{"compound": "distorted, bare (100) slab of cubic TaN", "system": "C atom (bonded to 3 H and In, and to Ta of the surface; one of 2 alike) of intact adsorbed InMe3, coverage 0.65 per nm²", "method": "PBEsol ΔSCF on r²SCAN+rVV10 geometries", "remark": "not checked against measurements; the thin slab distorts; the surface is metastable, as it has a lower form; the slab is probably too thin, so it may be 0.4 eV off; at best metastable, as a reacted form is lower", "core-level C 1s binding-energy shift (relative to C bonded to 3 H and In in gaseous InMe3, after adding the adsorbate-free surface's work function) [eV]": -1.38}
{"compound": "amorphous In-Ga-Zn oxide (In:Ga:Zn = 1:3:2)", "system": "O atom (bonded to 2 Ga and 1 Zn at 1.84 to 1.99 Å), defect-free, quenched sample 8", "method": "HSE06 on r²SCAN geometries", "remark": "such values missed their lab check; a learned potential made the glass", "quadrupole coupling C_Q of ¹⁷O [MHz]": 4.21}
{"compound": "TiSi", "space_group": "Pnma", "system": "interstitial bromine diffusion, at rest Br takes a site of Si and pushes that atom out, in the fastest direction, along [010]", "method": "PBEsol + harmonic transition-state theory on rescaled r²SCAN geometries and vibrations", "remark": "not checked against measurements; the lowest interstitial has a host atom off its site, which may take a high barrier to reach; in the undisturbed crystal it would dissolve less, bind to vacancies more strongly and perhaps move faster; the small cell strains the interstitial, raising its energy; the small cell strains the saddle, raising its energy; one saddle of the network is mostly a move of host atoms, with an assumed prefactor; most of the impurity would be trapped at vacancies, so a measured diffusivity would be lower; reaching this path from the most stable site may cost more", "log10 of the diffusivity in m²/s (100 °C)": -26.2, "log10 of the diffusivity in m²/s (400 °C)": -17.7, "log10 of the diffusivity in m²/s (800 °C)": -13.8, "activation energy of diffusion (Arrhenius slope at 400 °C) [eV]": 1.41, "log10 of the diffusion prefactor D0 in m²/s (400 °C)": -7.1}
{"compound": "β-Si3N4(0001) (NH2: 6.0 nm⁻², NH: 6.0 nm⁻²)", "system": "etch step (*N)2(*NH)SiF + HF(g) → (*N)2SiF2···*NH2 (HF adding across the Si-N back bond (to *NH); biaxially strained by -4%), 1.38 nm² cell", "method": "transition-state theory on rev-vdW-DF2//r²SCAN+rVV10", "remark": "r2SCAN+rVV10 missed its lab check on barriers; a lower path may exist", "log10 of the rate constant of crossing the barrier in s⁻¹ (from the adsorbed state, 25 °C)": -16.6, "log10 of the rate constant of crossing the barrier in s⁻¹ (from the adsorbed state, 250 °C)": -4.1, "log10 of the rate constant of crossing the barrier in s⁻¹ (from the adsorbed state, 600 °C)": 2.5}
{"compound": "TiSi2", "space_group": "Cmcm", "system": "nitrogen at an interstitial site (N(i)), under 1 bar of N2, if no compound forms", "method": "PBEsol on rescaled r²SCAN geometries", "remark": "not checked against measurements", "log10 of the solubility in N atoms per host atom (100 °C)": -18.1, "log10 of the solubility in N atoms per host atom (400 °C)": -12.3, "log10 of the solubility in N atoms per host atom (800 °C)": -9.5}
{"compound": "Rh", "space_group": "Fm-3m", "system": "adsorbed atomic H on the (111) surface, unreconstructed, with the B step (close-packed, with a triangular microfacet), on the vicinal (332) surface with terraces 12.3 Å wide, one H per 8.0 Å of step, with H at the step, bonded to 2 Rh of the step's edge and 1 Rh of the step's foot", "method": "DFT (PBEsol)", "remark": "not checked against measurements", "energy relative to its best terrace site [eV]": 0.11}
{"compound": "Ge(110) surface with each topmost Ge atom bonded to one H atom", "system": "etch step (*Ge)(*GeH)2Ge(OH) + H2O(g) + NH3(g) → (*GeH)2Ge(OH)2 + *GeH + NH3(g) (H2O breaking the Ge-Ge back bond, with NH3 as the proton's relay), 1.36 nm² cell", "method": "r²SCAN+rVV10", "remark": "this method missed its lab check on barriers; a higher saddle may lie on the way; the saddle covers only a later part of the step", "activation barrier (from the adsorbed state) [eV]": 1.82, "transition-state energy (relative to the separated reactants) [eV]": 0.92}
{"compound": "regular Si–Si bond with 2 extra F near the interface of SiO2 on Si0.5Ge0.5(001) strained to the silicon lattice", "system": "1.6 Å into the Si0.5Ge0.5 from interface 1", "method": "r2SCAN meta-GGA", "remark": "one site in one model; its depth differs with its charge; not checked against measurements", "passivation reaction energy (negative if exothermic) exchanging atoms with F2 molecules (Fermi level at mid-gap of Si0.5Ge0.5) [eV]": -8.10, "passivation reaction energy (negative if exothermic) from 2 HF, releasing H2 (Fermi level at mid-gap of Si0.5Ge0.5) [eV]": -2.46}
{"compound": "amorphous GaZnO_x (Ga/Zn = 2/1)", "system": "O atom (bonded to 2 Ga and 1 Zn; 3.58 Å from the defect) at an O vacancy holding one H (charge +1; as H on metal; the missing O was bonded to 2 Ga and 1 Zn; nearest metals Ga at 1.6 Å, Zn at 2.4 Å, Ga at 2.4 Å, Ga at 3.1 Å and Ga at 3.1 Å)", "method": "LAK on r²SCAN geometries", "remark": "such values missed their lab check; a learned potential made the glass", "quadrupole coupling C_Q of ¹⁷O [MHz]": 5.21}
{"compound": "Ti substituting for one N atom 4.3 Å below the (100) surface of TiN", "system": "Ti relaxes off the site", "method": "rev-vdW-DF2", "remark": "this method missed its lab check on pure metals; run without spin, though it may be magnetic", "substitution energy (Ti taken from solid Ti, N returned to gaseous NH3 minus 3/2 H2) [eV]": 8.70}
{"compound": "amorphous 1:4:1 indium-gallium-zinc oxide", "system": "O atom (bonded to 2 Ga and 1 Zn; 2.50 Å from the defect) at an O vacancy holding one H (charge -1; as H on metal; the missing O was bonded to 2 Ga and 1 Zn; nearest metals Ga at 1.5 Å, Ga at 1.5 Å, Zn at 2.1 Å, Zn at 3.5 Å and Zn at 3.6 Å)", "method": "HSE06 on r²SCAN geometries", "remark": "such values missed their lab check; a learned potential made the glass; metals trap two of the electrons, and in HSE06 such forms are almost never as stable as charge +1", "quadrupole coupling C_Q of ¹⁷O [MHz]": 5.78}
{"compound": "Si(100)-(2×1), with one NH2 and one H on each dimer, and every NH2 on the same side of the row", "system": "Xe atom (no bond to the surface) of reacted XeF2 (split into Xe (with no bond to the surface) and 2 × F (on Si)), coverage 0.85 per nm²", "method": "r²SCAN ΔSCF on r²SCAN+rVV10 geometries", "remark": "not checked against measurements; other products may be lower", "core-level Xe 3d5/2 binding-energy shift (relative to Xe bonded to 2 F in gaseous XeF2) [eV]": -4.49, "initial-state part of the Xe 3d5/2 shift (relative to Xe bonded to 2 F in gaseous XeF2) [eV]": -3.44, "final-state (screening) part of the Xe 3d5/2 shift (relative to Xe bonded to 2 F in gaseous XeF2) [eV]": -1.05}